Simulation summary

When SrPa2Se5 in I4/mcm is calculated with r2SCAN+rVV10, the magnetic moment per atom is 0.25 μB per atom.
We ran r²SCAN on F8GdLi2Tm in I-4, No. 82 and found that its energy spacing ΔE between the α- and β-spin valence-band tops is 0.38 eV.